Simulation summary

r2SCAN+rVV10//rev-vdW-DF2 gives the reaction SiF2I* → SiFI* + F* on Co/Si-terminated CoSi(100) (remark: not checked against measurements; the slab's lower magnetic state isn't used) a reaction energy for separately adsorbed reactants and products of 0.43 eV.
ωB97M-V//ωB97X-D3(BJ) predicts that gaseous NbF2Cl2 (name: dichlorodifluoroniobium) has a Nb 4d AO contribution to the ionized MO (vertical ionization) of 65 %, a Cl 3p AO contribution to the ionized MO (vertical ionization) of 22 %, a F 2p AO contribution to the ionized MO (vertical ionization) of 5 %, a fraction of the orbital vacated by vertical ionization not spanned by the occupied free-atom shells of 7 % and an RMS radius of the vertically ionized orbital of 1.6 Å.